Calculated properties

Within r²SCAN with spin–orbit coupling, electrons in YSbSe$_{3}$ in P2$_{1}$/m, no. 11 (remark: The undoped crystal's own electrons and holes change the coefficient by 10 μV/K or more up to 10¹⁸ per cm³ at 900 K, and the second set's often at heavier doping and lower temperature too. Those values hang on the gap, and on giving electrons and holes the same relaxation time. r2SCAN usually makes a gap too narrow. HSE06 gives these bands a gap of 1.27 eV) is found to have a maximum PF/τ at 300 K of 6.2 ×10¹⁰ W/(m K² s), a maximum PF/τ at 600 K of 13 ×10¹⁰ W/(m K² s) and a maximum PF/τ at 900 K of 19 ×10¹⁰ W/(m K² s).
Within DFT-r2SCAN, Ca$_{6}$SeS$_{5}$ in C2/m, no. 12 is found to have a Fröhlich α (holes) of 1.92, an E$_{b}$ (hole polaron) of 81 meV, a polaronic hole mass of 1.2 m_0 and an effective longitudinal optical phonon frequency of 41 meV.